At the TASK level, osarsite (OsAsS) (space group P2_1/c) shows a calculated band gap of 1.35 eV. Experiment gives it an optical gap of 1.3 eV (298 K, approximate value, diffuse reflectance).

According to r2SCAN+rVV10, cubic La2O3 (space group Ia-3) has a calculated band gap of 3.78 eV. Experiment gives La2O3 (C-form, Ia-3) an optical gap of 5.6 eV (film, onset of strong absorption, UV absorption edge).

At the DD-RSH-CAM level, Li3OCl (space group Pm-3m) shows a calculated band gap of 8.56 eV.

According to hybrid DFT (HSE06), SrMo2O2(P2O7)2 (space group P2_1/c) has a calculated band gap of 3.20 eV.

According to an optimally tuned hybrid with spin-orbit coupling, MgGaF5 (space group C2/c) has a calculated band gap of 11.63 eV.

According to hybrid DFT (HSE06), Pb2HfZrO6 (space group Cm) has a calculated band gap of 3.69 eV.

At the DFT (r2SCAN) level, Al2VO5 (space group Cmcm) shows a calculated band gap of 0.10 eV.

At the DFT (r2SCAN) level, Sr2YSbO6 (space group Fm-3m) shows a calculated band gap of 4.61 eV.

At the hybrid DFT (HSE06) level, GaAlTe3 (space group Cc) shows a calculated band gap of 1.40 eV.

According to G0W0@HSE06 with spin-orbit coupling, BaRh2Si9 (space group C2/c) (start: HSE06) has a calculated band gap of 0.44 eV.

According to DFT (r2SCAN), Sc3Se2S (space group Immm) has a calculated band gap of 0.00 eV.

At the DD-RSH-CAM with spin-orbit coupling level, Zn2TeSe (space group P-4m2) shows a calculated band gap of 2.18 eV. As measured, ZnSe0.5Te0.5 (alloy, F-43m) has a band gap of 2.3 eV.

According to hybrid DFT (HSE06), As2Te2S (space group P2_1/c) has a calculated band gap of 1.53 eV.

At the DFT (r2SCAN) level, MgB9N (space group R-3m) shows a calculated band gap of 1.89 eV.

According to hybrid DFT (HSE06), SrSc2S4 (space group Pnma) has a calculated band gap of 2.29 eV.

At the TASK level, AgZn2GaS4 (space group I-42m) shows a calculated band gap of 2.98 eV.

According to DD-r2SCANH with spin-orbit coupling, ordered Mg0.8Cd0.2S (space group R3m) has a calculated band gap of 4.29 eV.

According to hybrid DFT (HSE06), KZnSb (space group P6_3/mmc) has a calculated band gap of 1.42 eV.

At the r2SCAN+rVV10 level, SrSnGeO5 (space group P-1) shows a calculated band gap of 3.31 eV.

At the HSEsol level, Ba3WN4 (space group Pbca) shows a calculated band gap of 2.87 eV.

At the hybrid DFT (HSE06) level, sodalite-type Cd4Al6O12Te shows a calculated band gap of 3.87 eV.

At the DD-RSH-CAM with spin-orbit coupling level, 4H-ZnS shows a calculated band gap of 4.15 eV. When it is measured, the band gap is 3.85 eV (4H).

According to r2SCAN+U, Y2W2O7 (space group I4_1/a) has a calculated band gap of 1.19 eV.

According to r2SCANh, BaSr4O5 (space group R-3m) has a calculated band gap of 4.02 eV.